According to r2SCAN + SOC, conduction-band electrons in CdHg2Te2S (Cmc2_1) (remark: The undoped crystal's own electrons and holes change the coefficient by 10 μV/K or more up to 10¹⁸ per cm³ at 600 K and up to 10¹⁹ at 900 K, and the second set's often at heavier doping and lower temperature too. Those values hang on the gap, and on giving electrons and holes the same relaxation time. r2SCAN usually makes a gap too narrow. HSE06 gives these bands a gap of 0.47 eV) has a thermoelectric power at 300 K and a carrier density of 1e+18 cm⁻³ of -90 μV/K and a thermoelectric power at 300 K and a carrier density of 1e+19 cm⁻³ of -40 μV/K. At the HSE06 + SOC level, valence-band holes in ScSbSe3 (R3m) shows a thermoelectric power at 600 K and a carrier density of 1e+18 cm⁻³ of 525 μV/K, a thermoelectric power at 600 K and a carrier density of 1e+19 cm⁻³ of 329 μV/K, a thermoelectric power at 600 K and a carrier density of 1e+20 cm⁻³ of 152 μV/K and a thermoelectric power at 600 K and a carrier density of 1e+21 cm⁻³ of 38 μV/K.